Simulation summary

## stannite-type copper cadmium tin selenide, neutral selenium on the copper site, 32-atom cell
PBEsol results
calculated gap between filled and empty levels: 0.000 eV

## WMoTe4 [Pmma, #51], neutral vacant tungsten site, 24-atom cell
r²SCAN results
calculated gap between filled and empty levels: 0.000 eV

## Mo2S2SeTe [P3m1, #156], antimony replacing selenium, 1 in 4
LDA results
calculated gap between filled and empty levels: 0.000 eV

## Ba3NAs [Pm-3m, #221]
r²SCAN results
remark: doubtful
calculated gap between filled and empty levels: 0.219 eV

## niobium monophosphide (NbP) [I41md, #109], neutral niobium self-interstitial, 36-atom cell
r²SCAN results
calculated gap between filled and empty levels: 0.000 eV

## ε-cobalt monosilicide, gallium replacing silicon, 1 in 16
PBE results
calculated gap between filled and empty levels: 0.000 eV

## Al4P3As [P-4m2, #115], neutral vacant arsenic site, under +1.5% of biaxial strain in the (001) plane, 32-atom cell
HSE03 results
calculated gap between filled and empty levels: 0.000 eV
largest spin moment on one atom: 0.052 μB

## PbSiCTe, neutral Pb vacancy in a sheet, 36-atom cell
PBEsol results
calculated gap between filled and empty levels: 0.000 eV

## YSc3AlN5 [Cm]
PBEsol results
calculated gap between filled and empty levels: 0.137 eV

## calcium boride (CaB6) [Pm-3m, #221], strontium replacing calcium, 1 in 8
SCAN results
calculated gap between filled and empty levels: 0.016 eV

## CdZnS2 [P3m1], As substituting for S (site 1 of 6), 16.7% As
PBE+U results
calculated gap between filled and empty levels: 0.000 eV

## BaSrAl8 [C2/m], neutral Al vacancy (site 3 of 3), 30-atom cell
r²SCAN results
calculated gap between filled and empty levels: 0.000 eV

## InGa5N6 [Pm, #6], neutral vacant gallium site (site 2 of 5), 24-atom cell
LDA results
calculated gap between filled and empty levels: 0.000 eV

## W3MoSe8 [P-6m2, #187], antimony replacing tungsten (site 2 of 2), 1 in 9
PBEsol results
calculated gap between filled and empty levels: 0.000 eV

## AlBN2, carbon replacing nitrogen (next to 2 B) in a sheet, 1 in 16
HSE06 results
calculated gap between filled and empty levels: 2.600 eV
largest spin moment on one atom: 0.339 μB

## cadmium hafnate (CdHfO3) [Cm, #8], neutral vacant hafnium site (7-fold site), 30-atom cell
PBE results
calculated gap between filled and empty levels: 0.033 eV